DFT results

- Zn at the Mo/TiN coincidence phase boundary, (110) plane of Mo against the Ti-terminated (111) plane of TiN, most stable site, one solute atom per 0.98 nm², matched at 14:13 surface cells, rotated by 0.8°, TiN strained by 0.2% and -2.7%: DFT (r2SCAN) (remark: an idealized interface, with no sites tried inside the TiN) shortest Zn-Ti distance from the solute 2.70 Å, shortest Zn-Mo distance from the solute 2.71 Å, shortest Zn-N distance from the solute 3.51 Å, Bader charge of the Zn solute -0.45 e, Hirshfeld magnetic moment of the Zn solute 0.00 μB, Voronoi volume of the Zn solute 16.3 Å³